Within r²SCAN+rVV10, NbGaGe (P3212) is found to have a magnetic moment per atom of 0.00 μB/atom.

K2HfO3 (Immm) was studied in r²SCAN+rVV10, where its magnetic moment per atom equals 0.00 μB/atom.

LuScAs2 (P63mc) was studied in DFT (r2SCAN), where its magnetic moment per atom equals 0.00 μB/atom.

chalcopyrite BeSiN2 was studied in hybrid DFT (HSE06), where its magnetic moment per atom equals 0.00 μB/atom.

Within DFT (r2SCAN), La3Cu5 (Cmcm) is found to have a magnetic moment per atom of 0.00 μB/atom.

Within DFT (r2SCAN), Sc2GeS4 (Pnma) is found to have a magnetic moment per atom of 0.00 μB/atom.

Within DFT (r2SCAN), KNiIn4 (Cmcm) is found to have a magnetic moment per atom of 0.00 μB/atom.

Within r²SCANh, CaCu16In8B7Se31Br (P1) is found to have a magnetic moment per atom of 0.00 μB/atom.

Mg4VS5 (I4/m) was studied in r²SCAN+rVV10, where its magnetic moment per atom equals 0.00 μB/atom.

Within DFT (r2SCAN), RuTaO4 (C2/m) (remark: the magnetic order is undecided) is found to have a magnetic moment per atom of 0.00 μB/atom.

Ag2CdTiO4 (P2/c) was studied in hybrid DFT (HSE06), where its magnetic moment per atom equals 0.00 μB/atom.

CdMo6S8 (R-3) was studied in DFT (r2SCAN), where its magnetic moment per atom equals 0.00 μB/atom.

Within r²SCAN+U, Cu3Ta7O19 (P63/m) is found to have a magnetic moment per atom of 0.00 μB/atom.

Y9Hf10N20 (P-1) was studied in DFT (r2SCAN), where its magnetic moment per atom equals 0.00 μB/atom.

Sr2MoO5 (P1) was studied in hybrid DFT (HSE06), where its magnetic moment per atom equals 0.00 μB/atom.

Within DFT (r2SCAN), BaNb2CO3 (I4/mmm) is found to have a magnetic moment per atom of 0.00 μB/atom.

Within DFT (r2SCAN), HgCd3Nb4O14 (C2) is found to have a magnetic moment per atom of 0.00 μB/atom.

Sb3O3(BO3) (P-1) was studied in DFT (r2SCAN), where its magnetic moment per atom equals 0.00 μB/atom.

Within r²SCAN+rVV10, BiAlTe2 (P-3m1) is found to have a magnetic moment per atom of 0.00 μB/atom.

AuScW2O8 (C2/c) was studied in DFT (r2SCAN), where its magnetic moment per atom equals 0.00 μB/atom.

Within DFT (r2SCAN), InTaF6 (Ia-3) is found to have a magnetic moment per atom of 0.00 μB/atom.

TiO2 (C2/m) was studied in r²SCANh, where its magnetic moment per atom equals 0.00 μB/atom.

NbB3O6 (Pm) was studied in DFT (r2SCAN), where its magnetic moment per atom equals 0.00 μB/atom.

Al5Si4C4N5 (P3m1) was studied in r²SCAN+rVV10, where its magnetic moment per atom equals 0.00 μB/atom.